First-principles data

Formula; Space group; System; Theory; Result
SiGe; Ama2; +4.5% shear strain between [001] and [010]; rSCAN; "energy relative to the unstrained cell 10.21 meV/atom; shear stress 3.392 GPa"
monoclinic ordered MgGa0.5Al1.5O4; #8; +1.2% uniaxial strain along [010]; MACE-MPA-0+D3(BJ) (machine-learned potential); "energy relative to the unstrained cell 0.595 meV/atom; uniaxial stress, positive in tension 1.544 GPa"
spinel CdLu2S4; -; +1.6% biaxial strain in the (001) plane; MACE-MPA-0 (machine-learned potential); "energy relative to the unstrained cell 2.857 meV/atom; mean in-plane stress, positive in tension 1.165 GPa"
WMo2Si6; C222; -2.4% uniaxial strain along [001]; DFT (PBEsol); "energy relative to the unstrained cell 9.710 meV/atom; uniaxial stress, positive in tension -9.829 GPa"